Calculated properties

[PBE0-D3(BJ)] gas-phase reaction Ta(NEt2)5 + H2O → Ta(NEt2)4(OH) + HNEt2 (remark: not checked against measurements; the reactants first form a complex; the barrier from the reactants' complex may be much higher): activation enthalpy at 298 K (one step, from separated reactants) = 1.0 kJ/mol, activation entropy at 298 K and 1 bar (one step, from separated reactants) = -174 J/(mol K)
[r2SCAN-D4//ωB97X-D3(BJ)] gas-phase reaction HfCl4 + H2O2 → Hf(OOH)Cl3 + HCl (remark: the same calculation in ωB97M-V missed its lab check on activation energies; the saddle lies below the separated products): activation enthalpy at 298 K (from separated reactants, singlet path) = -19.0 kJ/mol
[PBE0-D3(BJ)//ωB97X-D3(BJ)] gas-phase reaction Al(CH3CH(CH3)O)(CH3)2 + Si(NH2)4 → Al(NHSi(NH2)3)(CH3CH(CH3)O)(CH3) + CH4, second reactant: a molecular model of an amino group; surface modeled: silicon nitride (remark: not checked against measurements): activation enthalpy at 298 K (from separated reactants, singlet path) = -4.2 kJ/mol
[PW6B95-D3(BJ)//ωB97X-D3(BJ)] the gas-phase addition MoOCl4 + HCl → Mo(OH)Cl5 (remark: not checked against measurements): activation enthalpy at 298 K (from separated reactants, singlet path) = 102.0 kJ/mol
[r2SCAN-D4//ωB97M-V] the gas-phase reaction Y(iPr-fmd)3 + H2O → Y(OH)(iPr-fmd)2 + HiPr-fmd, iPr-fmd: N,N'-diisopropylformamidinato (remark: not checked against measurements; the saddle lies below the separated products; the reactants first form a complex; the barrier from the reactants' complex may be much higher): activation enthalpy at 298 K (one step, from separated reactants) = -54.2 kJ/mol
[r2SCAN-D4//ωB97X-D3(BJ)] the gas-phase oxygen transfer MoO2Cl2 + CO → MoOCl2 + CO2 (remark: the same calculation in ωB97M-V missed its lab check on activation energies): activation enthalpy at 298 K (from separated reactants, triplet path) = 244.7 kJ/mol
[ωB97M-V//PBE0-D3(BJ)] gas-phase reaction Si(CH3)3(N(C(CH3)(NCH3))(CH3)) → CH3NC(CH3)NCH2 + SiH(CH3)3 (remark: this method missed its lab check on main-group barriers): activation enthalpy at 298 K (one step) = 305.1 kJ/mol
[r2SCAN-D4//PBE0-D3(BJ)] gas-phase reaction Ti(OMe)3(OtBu) → Ti(OH)(OMe)3 + Me2C=CH2 (remark: not checked against measurements): activation enthalpy at 298 K (one step) = 204.2 kJ/mol
[PBE0-D3(BJ)//ωB97X-D3(BJ)] the gas-phase insertion Zn(CH3)2 + SiF2 → Zn(SiF2CH3)(CH3) (remark: the same calculation in ωB97M-V missed its lab check on activation energies): activation enthalpy at 298 K (from separated reactants, singlet path) = -14.6 kJ/mol
[ωB97M-V//PBE0-D3(BJ)] the gas-phase reaction NbCl5 + H2O → NbCl4(OH) + HCl (remark: not checked against measurements; the barrier from the reactants' complex may be much higher): activation enthalpy at 298 K (one step, from separated reactants) = 12.2 kJ/mol, Gibbs energy of activation at 298 K and 1 bar (one step, from separated reactants) = 54 kJ/mol, Gibbs energy of activation at 500 K and 1 bar (one step, from separated reactants) = 83 kJ/mol, Gibbs energy of activation at 700 K and 1 bar (one step, from separated reactants) = 111 kJ/mol
[r2SCAN-D4//ωB97X-D3(BJ)] gas-phase formation of RhH(acac)(OH)(CO) from Rh(acac)(CO) and H2O via oxidative addition, acac: acetylacetonate (remark: the same calculation in ωB97M-V missed its lab check on activation energies): activation enthalpy at 298 K (from separated reactants, singlet path) = -21.7 kJ/mol
[optB88-vdW//PBE0-D3(BJ)] gas-phase reaction tmeda → CH3N(CH3)CHCH2 + HN(CH3)2, tmeda: tetramethylethylenediamine (remark: the same calculation in ωB97M-V missed its lab check on main-group barriers): activation enthalpy at 298 K (one step) = 241.8 kJ/mol
[ωB97M-V//ωB97X-D3(BJ)] the gas-phase insertion Si(CH3)3(N(CH3)2) + SiF2 → CH3N(CH3)Si(CH3)2SiF2CH3 (remark: this method missed its lab check on activation energies): activation enthalpy at 298 K (from separated reactants, singlet path) = 119.6 kJ/mol
[CCSD(T)//PBE0-D3(BJ)] gas-phase reaction As(OMe)3 + H2O → As(OH)(OMe)2 + MeOH (remark: not checked against measurements; the barrier from the reactants' complex may be much higher): activation enthalpy at 298 K (one step, from separated reactants) = 104.3 kJ/mol
[RPBE//PBE0-D3(BJ)] gas-phase reaction AlH2(MeCp) → AlH + MeCpH, MeCpH: 1-methylcyclopentadiene (remark: the same calculation in ωB97M-V missed its lab check on main-group barriers; a bond opens before this saddle, over an unknown barrier): activation enthalpy at 298 K (one step) = 184.4 kJ/mol
[ωB97M-V//PBE0-D3(BJ)] gas-phase reaction WOF4 + NH3 → WOF3(NH2) + HF (remark: not checked against measurements; the barrier from the reactants' complex may be much higher): activation enthalpy at 298 K (one step, from separated reactants) = 75.8 kJ/mol, Gibbs energy of activation at 298 K and 1 bar (one step, from separated reactants) = 119 kJ/mol, Gibbs energy of activation at 500 K and 1 bar (one step, from separated reactants) = 148 kJ/mol, Gibbs energy of activation at 700 K and 1 bar (one step, from separated reactants) = 177 kJ/mol
[PBE0-D3(BJ)] the gas-phase reaction TaF4(NHtBu) → TaF4(NH2) + Me2C=CH2 (remark: not checked against measurements): activation enthalpy at 298 K (one step) = 226.1 kJ/mol, activation entropy at 298 K and 1 bar (one step) = 24 J/(mol K)
[ωB97M-V//PBE0-D3(BJ)] gas-phase reaction Ga(NHtBu)3 → Ga(NH2)(NHtBu)2 + Me2C=CH2 (remark: not checked against measurements): activation enthalpy at 298 K (one step) = 270.7 kJ/mol, Gibbs energy of activation at 298 K and 1 bar (one step) = 271 kJ/mol, Gibbs energy of activation at 500 K and 1 bar (one step) = 272 kJ/mol, Gibbs energy of activation at 700 K and 1 bar (one step) = 273 kJ/mol
[CCSD(T)//PBE0-D3(BJ)] gas-phase reaction As(OtBu)3 → As(OH)(OtBu)2 + Me2C=CH2 (remark: not checked against measurements): activation enthalpy at 298 K (one step) = 225.4 kJ/mol
[ωB97M(2)//PBE0-D3(BJ)] the gas-phase reaction Nb(CH3)3Cl2 → Nb(CH2)(CH3)Cl2 + CH4 (remark: the same calculation in ωB97M-V missed its lab check on main-group barriers): activation enthalpy at 298 K (one step) = 141.0 kJ/mol
[ωB97M-V//ωB97X-D3(BJ)] bimolecular gas-phase addition step SiH4 + MoO2I2 → MoH(O)(SiH3O)I2 (remark: not checked against measurements): activation enthalpy at 298 K (from separated reactants, singlet path) = 83.4 kJ/mol
[ωB97M(2)//PBE0-D3(BJ)] the gas-phase reaction Mg(iPr)2 → MgH(iPr) + propene (remark: not checked against measurements): activation enthalpy at 298 K (one step) = 139.0 kJ/mol
[PBE0-D3(BJ)//ωB97X-D3(BJ)] gas-phase reaction Hf(N(CH3)2)4 + SiH3NHSiH3 → Hf(N(SiH3)2)(N(CH3)2)3 + HN(CH3)2, second reactant: a molecular model of an imide bridge; surface modeled: silicon nitride (remark: not checked against measurements): activation enthalpy at 298 K (from separated reactants, singlet path) = -19.4 kJ/mol
[PBE0-D3(BJ)] gas-phase reaction PMe3 + HF → PMe2F + CH4 (remark: not checked against measurements; the barrier from the reactants' complex may be much higher): activation enthalpy at 298 K (one step, from separated reactants) = 238.1 kJ/mol, activation entropy at 298 K and 1 bar (one step, from separated reactants) = -128 J/(mol K)
[ωB97M-V//ωB97X-D3(BJ)] gas-phase reaction ZrF4 + HI → ZrF3I + HF (remark: this method missed its lab check on activation energies; the saddle lies below the separated products): activation enthalpy at 298 K (from separated reactants, singlet path) = 32.4 kJ/mol
[rev-vdW-DF2//PBE0-D3(BJ)] gas-phase reaction AlH2(iPr-amd) → AlH(CH3CH(CH3)NC(CH2)NCH(CH3)CH3) + H2, iPr-amd: N,N'-diisopropylacetamidinate (remark: the same calculation in ωB97M-V missed its lab check on main-group barriers): activation enthalpy at 298 K (one step) = 185.6 kJ/mol
[ωB97M-V//PBE0-D3(BJ)] gas-phase reaction BMe2(NHMe) → BHMe2 + HN=CH2 (remark: not checked against measurements): activation enthalpy at 298 K (one step) = 255.6 kJ/mol, Gibbs energy of activation at 298 K and 1 bar (one step) = 259 kJ/mol, Gibbs energy of activation at 500 K and 1 bar (one step) = 260 kJ/mol, Gibbs energy of activation at 700 K and 1 bar (one step) = 262 kJ/mol
[ωB97M-V//PBE0-D3(BJ)] gas-phase reaction Zn(OMe)2 → ZnH(OMe) + HCHO (remark: not checked against measurements): activation enthalpy at 298 K (one step) = 155.1 kJ/mol, Gibbs energy of activation at 298 K and 1 bar (one step) = 158 kJ/mol, Gibbs energy of activation at 500 K and 1 bar (one step) = 159 kJ/mol, Gibbs energy of activation at 700 K and 1 bar (one step) = 161 kJ/mol
[r2SCAN-D4//PBE0-D3(BJ)] gas-phase reaction SiMe3(NC4H8) + H2O → SiMe3(OH) + pyrrolidine, NC4H8: pyrrolidino (remark: not checked against measurements; the barrier from the reactants' complex may be much higher): activation enthalpy at 298 K (one step, from separated reactants) = 68.4 kJ/mol
[PW6B95-D3(BJ)//ωB97X-D3(BJ)] gas-phase protolysis ScCp3 + HCOOH → Sc(HCOO)Cp2 + CpH (remark: the same calculation in ωB97M-V missed its lab check on activation energies): activation enthalpy at 298 K (from separated reactants, singlet path) = -43.3 kJ/mol
[PW6B95-D3(BJ)//ωB97X-D3(BJ)] gas-phase reaction between SiH2I2 and atomic Cl yielding SiHI2 and HCl by abstraction (remark: the same calculation in ωB97M-V missed its lab check on activation energies; a lower saddle may exist): activation enthalpy at 298 K (from separated reactants, doublet path) = -11.6 kJ/mol
[ωB97M-V//ωB97X-D3(BJ)] homogeneous gas reaction in which Co(CO)2(NO) oxidatively adds NH3 to afford CoH(NH2)(CO)2(NO) (remark: this method missed its lab check on activation energies; spin-contaminated): activation enthalpy at 298 K (from separated reactants, singlet path) = 140.1 kJ/mol